| Formula | Symmetry | System | Method | Remark | Result |
|---|---|---|---|---|---|
| Bi2Se2S | R3m, No. 160 | - | r2SCAN | signs depend on the cell's orientation | NLO coefficient d22 98.8 pm/V; NLO coefficient d31 59.2 pm/V; NLO coefficient d33 36.5 pm/V |
| MgB2C2 | Pnnm | at 600 K | r2SCAN | - | wavenumber below which modes carry 50% of the heat in a polycrystal with 100 nm grains 522 cm-1; wavenumber below which modes carry 90% of the heat in a polycrystal with 100 nm grains 897 cm-1 |
| Ti2ZnC MAX phase | - | - | r2SCAN | - | ħω_p 4.2 eV; root mean square electron velocity on the Fermi surface 0.44 ×10⁶ m/s; N(E_F) for both spins 0.49 per eV per atom; total e–ph coupling constant 0.43; λ_tr 0.54; phonon energy at which the cumulative transport electron-phonon coupling reaches half its total 10 meV |
| ScSbO4 | Cmmm, No. 65 | - | r2SCAN | without LO-TO splitting | maximum zone-center phonon frequency (no LO-TO splitting) 772 cm-1 |
| Ge3Te2Se | P3m1, No. 156 | hole carriers | r2SCAN with spin–orbit coupling | The undoped crystal's own electrons and holes change the coefficient by 10 μV/K or more up to 10¹⁸ per cm³ at 600 K and up to 10¹⁹ at 900 K, and the second set's often at heavier doping and lower temperature too. Those values, of which some even have their sign reversed, hang on the gap, and on giving electrons and holes the same relaxation time. r2SCAN usually makes a gap too narrow. HSE06 gives these bands a gap of 0.57 eV | (PF/τ)_max (300 K, abs(S) ≥ 100 μV/K) 8.7 ×10¹⁰ W/(m K² s); (PF/τ)_max (600 K, abs(S) ≥ 100 μV/K) 44 ×10¹⁰ W/(m K² s) |
| M'-lutetium orthotantalate | P2/c, No. 13 | - | r2SCAN | - | root-mean-square displacement of Lu along one axis at 298 K 0.065 Å; root-mean-square displacement of Ta along one axis at 298 K 0.057 Å; root-mean-square displacement of O along one axis at 298 K 0.078 Å |
| K2CoV2O7 | P-421m | - | r2SCAN+U and HSE06 | - | maximum longitudinal piezoelectric stress coefficient 0.02 C/m2; maximum longitudinal piezoelectric strain constant 0.9 pC/N; largest shear component of the piezoelectric strain tensor 3.9 pC/N; absolute value of the hydrostatic piezoelectric modulus d_h 0.0 pC/N; largest longitudinal piezoelectric voltage constant 15.7 mV m/N; largest squared thickness coupling factor 0.0 % |
| Cd2GeAs4 | Pnma | holes | r2SCAN with spin–orbit coupling | The undoped crystal's own electrons and holes change the coefficient by 10 μV/K or more up to 10¹⁸ per cm³ at 600 K and up to 10¹⁹ at 900 K, and the second set's often at heavier doping and lower temperature too. Those values, of which some even have their sign reversed, hang on the gap, and on giving electrons and holes the same relaxation time. r2SCAN usually makes a gap too narrow. HSE06 gives these bands a gap of 0.66 eV | thermoelectric power (TEP) at 600 K with doping of 1e+18 per cubic centimetre 158 μV/K; thermoelectric power (TEP) at 600 K with doping of 1e+19 per cubic centimetre 316 μV/K; thermoelectric power (TEP) at 600 K with doping of 1e+20 per cubic centimetre 156 μV/K; thermoelectric power (TEP) at 600 K with doping of 1e+21 per cubic centimetre 70 μV/K |